Computed values

Compound; Symmetry; Functional; Result
cubic perovskite cesium cadmium fluoride; Pm-3m; DD-RSH-CAM with spin-orbit coupling; computed band gap 8.87 eV
V5O9; C2/c; r2SCAN meta-GGA; "shear modulus μ 59 GPa; modulus of elasticity in tension 153 GPa"
TiNb3Re2B4; Amm2; DFT-LDA; E_f -0.76 eV per atom
ordered K2Sn1.5Ge0.5O3; R3; the study of doping limits (r²SCAN+rVV10, against HSE06's band edges); "p-type pinning level E_pin − E_VBM -1.04 eV; E_CBM − E_pin for n-type doping 0.00 eV"